Simulation summary

| compound | symmetry | system | method | remark | result |
|---|---|---|---|---|---|
| In5GaSb6 | No. 5 | (100) surface plane, 6.8 Å film | MACE-MPA-0 (machine-learned potential) | - | E_surf 0.40 J m-2 |
| Ti2WNi | No. 123 | (110) surface plane, 8.8 Å film | HSE06 | - | E_vac − EF 4.41 eV |
| Al3GaSi2O10 | Cm | - | r2SCAN | - | average high-frequency dielectric constant 3.072; isotropically averaged refractive index n(λ → ∞) 1.753 |
| TlAsS2 | No. 2 | free-standing 2D crystal, 1 layer | r2SCAN+rVV10 | - | ionization potential (IP) 5.13 eV |
| Pb2SeTe | No. 141 | (100) surface plane, 9.4 Å film | TASK | - | electron affinity χ 2.90 eV |
| RuNi3Si8 | No. 69 | As atom occupying a Si lattice site (As_Si), 1 in 16 | HSEsol | - | electronic density of states near the Fermi level (within about 0.4 eV) 0.169 states/eV per atom |
| In2GaAlS6 | C2/c | (110) surface, 8.3 Å film | r2SCAN | - | calculated direct band gap 2.164 eV |
| In5Cl3I2 | No. 12 | (100) surface plane, 6.3 Å film | MACE-MPA-0 (machine-learned potential) | - | E_surf 0.07 J m-2 |
| Hf5ZrZn2O2 | No. 38 | - | MACE-MPA-0 (machine-learned potential) | - | formation enthalpy -1.20 eV per atom |
| Al8C2S5O3 | No. 1 | - | AM05 | doubtful: it includes the strain energy of another functional's geometry | formation enthalpy -1.23 eV per atom |
| HfPdCu | No. 107 | (110) surface plane, 9.5 Å film | HISS | - | E_vac − EF 4.35 eV |
| SrRhGa3 | I4mm | - | PBEsol | - | electronic density of states near the Fermi level (within about 0.4 eV) 0.496 states/eV per atom |
| InAl3Ga2PAs5 | No. 8 | - | TPSS | doubtful: it includes the strain energy of another functional's geometry | InAl5PAs5–InGa5PAs5 mixing energy (Cm endmembers as reference) 2.633 meV per atom |
| La2ZrTiO7 | No. 74 | neutral La-on-Zr antisite (La_Zr), 44-atom cell | r2SCANh | doubtful: the k-points may have missed a band edge, or a crossing of bands | calculated energy gap between occupied and unoccupied states 0.265 eV |
| Si3Ge2Sn | No. 119 | As atom occupying a Sn lattice site (As_Sn), 20% As | PBEsol+SOC | - | calculated energy gap between occupied and unoccupied states 0.000 eV |
| CsClF6 | No. 166 | - | PBEsol | - | formation enthalpy -1.31 eV per atom |
| La2S3 | C2/m | Bi substituting for S (site 2 of 2), 5.56% Bi | PBEsol | - | total spin moment ms of the cell 1 μB; maximum spin magnetic moment on a single atom 0.465 μB |
| Sc4AgCu2Al | No. 166 | - | r2SCAN-L | - | electronic density of states near the Fermi level (within about 0.4 eV) 0.804 states/eV per atom |
| La3CuSiS7 | No. 173 | Bi atom occupying a S lattice site (Bi_S) (site 2 of 3), 1 in 14 | r2SCAN0 | doubtful | calculated widest gap in the density of states around EF 1.218 eV |
| Sn3Si2 | No. 74 | - | PET-OMAD-S (machine-learned potential) | - | Debye characteristic temperature from elastic data 229.6 K |
| AgCu2 | No. 151 | - | EAM (force field) | - | elastic stiffness coefficient c44 39.64 GPa; ν (Hill average) 0.375; vL (polycrystal) 4.471 km s⁻¹; transverse elastic wave velocity in the polycrystal 2.002 km s⁻¹; Debye characteristic temperature from elastic data 280.1 K |
| Ta2NbMo3 | No. 123 | - | r2SCAN+SOC | - | electronic density of states near the Fermi level (within about 0.2 eV) 0.635 states/eV per atom |
| graţianite (MnBi2S4) | - | neutral Bi vacancy (V_Bi) (6-fold site), 28-atom cell, from the pure elements | LDA | not the ground state; doubtful: it includes the strain energy of another functional's geometry | defect formation enthalpy ΔHf 1.69 eV |
| PdAu6In2 | No. 12 | - | r2SCAN | - | electronic density of states near the Fermi level (within about 0.2 eV) 0.277 states/eV per atom |
| RuAgF6 | No. 163 | - | SevenNet-0 (machine-learned potential) | - | elastic stiffness coefficient c44 10.36 GPa; ν (Hill average) 0.242 |
| Ag5InF8 | No. 82 | neutral F self-interstitial (F_i), 28-atom cell | HSEsol | - | calculated widest gap in the density of states around EF 1.033 eV; calculated energy gap between occupied and unoccupied states 0.756 eV; total spin moment ms of the cell 1 μB; maximum spin magnetic moment on a single atom 0.431 μB |
| Au3AgIn5 | No. 119 | - | vdW-DF3-opt2 | - | electronic density of states near the Fermi level (within about 0.2 eV) 0.344 states/eV per atom |
| Y4HfC3N2 | No. 8 | - | GAM | - | formation enthalpy -0.19 eV per atom |
| Ca3NSb | No. 194 | Si atom occupying a Sb lattice site (Si_Sb), 1 in 6 | r2SCAN | - | ΔE_sub 2.89 eV |
| Sn2MnTe4 | No. 12 | - | PBEsol | - | vL (polycrystal) 2.806 km s⁻¹; transverse elastic wave velocity in the polycrystal 1.294 km s⁻¹; Debye characteristic temperature from elastic data 141.4 K |
| Au2Cu2Sn3Bi | P3m1 | - | r2SCAN | - | average volume per atom 21.5 Å³ per atom |
| MgLu2Ge2 | No. 127 | (100) surface plane, 7.1 Å film | optB88-vdW | - | E_vac − EF 3.22 eV |